DFT results

Q: What does optB88-vdW//rev-vdW-DF2 give for the Al(CH3)3 adsorbate on Ru(10-15) (remark: the same calculation in rev-vdW-DF2 missed its lab check on binding energies; some starts fell apart, so it may be short-lived)?
A: The harmonic free energy of adsorption at 10 Pa (200 °C) is -1.28 eV, the harmonic free energy of adsorption at 10 Pa (300 °C) is -1.01 eV and the harmonic free energy of adsorption at 10 Pa (400 °C) is -0.75 eV.

Q: What does rev-vdW-DF2 give for SiH3OH adsorbed on Mo(110) (remark: this method missed its lab check on binding energies; some starts fell apart, so it may be short-lived)?
A: The harmonic free energy of adsorption at 10 Pa (200 °C) is -1.36 eV, the harmonic free energy of adsorption at 10 Pa (300 °C) is -1.10 eV and the harmonic free energy of adsorption at 10 Pa (400 °C) is -0.84 eV.

Q: What does optB88-vdW//rev-vdW-DF2 give for MoO2 on the Mo/Si-terminated (110) surface of tetragonal MoSi2 (remark: the same calculation in rev-vdW-DF2 missed its lab check on binding energies)?
A: The harmonic free energy of adsorption at 10 Pa (200 °C) is -4.03 eV, the harmonic free energy of adsorption at 10 Pa (300 °C) is -3.75 eV and the harmonic free energy of adsorption at 10 Pa (400 °C) is -3.47 eV.